With r2SCAN with spin–orbit coupling, we obtain for free holes in AsHgSb (R3m, rhombohedral) (remark: The undoped crystal's own electrons and holes change the coefficient by 10 μV/K or more up to 10²¹ per cm³ at 300 K, up to 10²¹ at 600 K and up to 10²¹ at 900 K, and the second set's often at heavier doping and lower temperature too. Those values, of which some even have their sign reversed, hang on the overlap, and on giving electrons and holes the same relaxation time. r2SCAN can close a real gap. HSE06 gives these bands no gap) a thermopower S with 1e+18 carriers/cm³ at 600 K of -36 μV/K, a thermopower S with 1e+19 carriers/cm³ at 600 K of -35 μV/K, a thermopower S with 1e+20 carriers/cm³ at 600 K of -34 μV/K and a thermopower S with 1e+21 carriers/cm³ at 600 K of -4 μV/K.